Computed values

Within HSE06//r2SCAN+rVV10, amorphous HfO<sub>2</sub> with 5.0 HF nm⁻² adsorbed on the clean surface (simulation cell with a 1.20 nm² cross-section parallel to the surface) (remark: a rebuilt layer, which a real surface needn't reach; one patch of a glass that a learned potential made) is found to have a valence-band maximum (VBM) of the upper half-slab on the absolute vacuum scale of -7.58 eV and a CBM of the slab's upper half vs. vacuum of -2.18 eV. Within r2SCAN+rVV10, the hydroxylated (010) face of beta-Ga<sub>2</sub>O<sub>3</sub>, originally bearing 5.8 terminal and 5.8 bridging OH per square nanometer, of which 0.7 per square nanometer are replaced by fluorine (simulation cell with a 1.37 nm² cross-section parallel to the surface) is found to have a valence-band maximum (VBM) of the upper half-slab on the absolute vacuum scale of -7.18 eV and a CBM of the slab's upper half vs. vacuum of -3.71 eV. Within r2SCAN+rVV10, an initially bare α-MoO<sub>3</sub>(010) slab carrying 10.8 adsorbed HF per nm² (simulation cell with a 1.29 nm² cross-section parallel to the surface) (remark: a rebuilt layer, which a real surface needn't reach; the slab may be too thin) is found to have a valence-band maximum (VBM) of the upper half-slab on the absolute vacuum scale of -8.70 eV and a CBM of the slab's upper half vs. vacuum of -6.30 eV. AlN(10-10), with one OH on each top Al and one H on each top N, after adsorbing 8.6 HF per nm² (simulation cell with a 0.93 nm² cross-section parallel to the surface) was studied in r2SCAN+rVV10 (remark: a rebuilt layer, which a real surface needn't reach; the starting surface has a lower form), where its valence-band maximum (VBM) of the upper half-slab on the absolute vacuum scale equals -5.12 eV and its CBM of the slab's upper half vs. vacuum equals -0.67 eV. rearranged OH-terminated amorphous Al<sub>2</sub>O<sub>3</sub> with 1.8 OH/nm² replaced by Br (simulation cell with a 1.11 nm² cross-section parallel to the surface) was studied in HSE06//r2SCAN+rVV10 (remark: a rebuilt layer, which a real surface needn't reach; one patch of a glass that a learned potential made), where its valence-band maximum (VBM) of the upper half-slab on the absolute vacuum scale equals -7.99 eV and its CBM of the slab's upper half vs. vacuum equals -2.05 eV. Within r2SCAN+rVV10, initially bare Si0.5Ge0.5(100), with buckled dimers (p(2×2)), after adsorbing 3.3 HF per nm² (simulation cell with a 1.23 nm² cross-section parallel to the surface) (remark: one random arrangement of the alloy; this method missed its lab check on level shifts) is found to have a valence-band maximum (VBM) of the upper half-slab on the absolute vacuum scale of -5.71 eV and a CBM of the slab's upper half vs. vacuum of -4.39 eV. Within r2SCAN+rVV10, a rearranged form of fluorinated rutile TiO2(110), with terminal F and bridging F, after replacing 1.7 O per nm² by 2 F each (1.15 nm² cell) (remark: a rebuilt layer, which a real surface needn't reach; sensitive to the slab's thickness) is found to have a valence-band maximum (VBM) of the upper half-slab on the absolute vacuum scale of -9.20 eV and a CBM of the slab's upper half vs. vacuum of -6.22 eV. Within HSE06//r2SCAN+rVV10, HCl-adsorbed β-Si<sub>3</sub>N<sub>4</sub>(10-10) (0.8 molecules/nm², initially bare) (simulation cell with a 1.32 nm² cross-section parallel to the surface) (remark: a rebuilt layer, which a real surface needn't reach) is found to have a valence-band maximum (VBM) of the upper half-slab on the absolute vacuum scale of -5.82 eV and a CBM of the slab's upper half vs. vacuum of -2.86 eV. Within r2SCAN+rVV10, Br-exchanged Si(110):H (one H per top Si atom) with 2.4 H per nm² converted to Br (simulation cell with a 1.25 nm² cross-section parallel to the surface) (remark: this method missed its lab check on level shifts) is found to have a valence-band maximum (VBM) of the upper half-slab on the absolute vacuum scale of -5.28 eV and a CBM of the slab's upper half vs. vacuum of -4.06 eV. InP (110) surface, bare before adsorption, with 1.4 × 10¹⁴ H atoms/cm² adsorbed (simulation cell with a 1.47 nm² cross-section parallel to the surface) was studied in HSE06//r2SCAN+rVV10 (remark: r2SCAN+rVV10 missed its lab check on level shifts), where its valence-band maximum (VBM) of the upper half-slab on the absolute vacuum scale equals -5.18 eV and its CBM of the slab's upper half vs. vacuum equals -3.52 eV. GaN(0001), with OH on three in four of the top Ga atoms and H2O on the rest, after replacing 2.9 OH per nm² by Br (1.05 nm² cell) was studied in HSE06//r2SCAN+rVV10 (remark: a rebuilt layer, which a real surface needn't reach; the polar slab has an unscreened field; the starting surface has a lower form), where its valence-band maximum (VBM) of the upper half-slab on the absolute vacuum scale equals -7.32 eV and its CBM of the slab's upper half vs. vacuum equals -3.38 eV. a fluorine-terminated MgO(111) slab with 13.1 bridging F per nm², modified by substituting 2 F for each of 4.4 O atoms per nm² (simulation cell with a 0.92 nm² cross-section parallel to the surface) was studied in HSE06//r2SCAN+rVV10 (remark: a rebuilt layer, which a real surface needn't reach), where its valence-band maximum (VBM) of the upper half-slab on the absolute vacuum scale equals -9.01 eV and its CBM of the slab's upper half vs. vacuum equals -2.29 eV. HCl-treated bixbyite In<sub>2</sub>O<sub>3</sub>(111) (bare before treatment, 10.1 HCl/nm² adsorbed) (simulation cell with a 1.78 nm² cross-section parallel to the surface) was studied in HSE06//r2SCAN+rVV10 (remark: a rebuilt layer, which a real surface needn't reach), where its valence-band maximum (VBM) of the upper half-slab on the absolute vacuum scale equals -8.49 eV and its CBM of the slab's upper half vs. vacuum equals -5.40 eV. the initially clean, siloxane-terminated α-quartz SiO<sub>2</sub>(0001) surface after adsorption of 1.4 HBr molecules per nm² (simulation cell with a 1.44 nm² cross-section parallel to the surface) was studied in HSE06//r2SCAN+rVV10 (remark: a rebuilt layer, which a real surface needn't reach), where its valence-band maximum (VBM) of the upper half-slab on the absolute vacuum scale equals -8.66 eV and its CBM of the slab's upper half vs. vacuum equals -1.74 eV. a restructured, hydroxylated h-La<sub>2</sub>O<sub>3</sub>(0001) surface bearing OH, after OH-to-Br exchange at 0.8 sites per nm² (simulation cell with a 1.20 nm² cross-section parallel to the surface) was studied in HSE06//r2SCAN+rVV10, where its valence-band maximum (VBM) of the upper half-slab on the absolute vacuum scale equals -5.69 eV and its CBM of the slab's upper half vs. vacuum equals -0.97 eV. Within r2SCAN+rVV10, HF adsorbed at 4.1 nm⁻² on hydroxylated bixbyite Y<sub>2</sub>O<sub>3</sub>(111) bearing 3.1 bridge-bonded OH per nm² (simulation cell with a 1.94 nm² cross-section parallel to the surface) is found to have a valence-band maximum (VBM) of the upper half-slab on the absolute vacuum scale of -5.55 eV and a CBM of the slab's upper half vs. vacuum of -1.17 eV. Within r2SCAN+rVV10, 4H-SiC(0001), with one H on each top Si atom, after adsorbing 24.4 O per nm² (simulation cell with a 0.98 nm² cross-section parallel to the surface) (remark: a rebuilt layer, which a real surface needn't reach; on the hexagonally stacked one of this polytype's two terraces; this method missed its lab check on level shifts) is found to have a valence-band maximum (VBM) of the upper half-slab on the absolute vacuum scale of -5.74 eV and a CBM of the slab's upper half vs. vacuum of -2.84 eV. a rearranged form of amorphous InGaZnO4 with OH (1.16 nm² cell) was studied in r2SCAN+rVV10 (remark: one patch of a glass that a learned potential made), where its valence-band maximum (VBM) of the upper half-slab on the absolute vacuum scale equals -6.33 eV and its CBM of the slab's upper half vs. vacuum equals -4.21 eV.